Ti on Ga's site with added H near the interface of amorphous Al2O3 on β-Ga2O3(-201), 2.3 Å into the β-Ga2O3 from interface 1
functional: DFT-r2SCAN
remark: one site in one model; its depth differs with its charge; not checked against measurements
(+2/+1) trap energy level above the β-Ga<sub>2</sub>O<sub>3</sub> valence band (E<sub>T</sub> − E<sub>V</sub>): 2.85 eV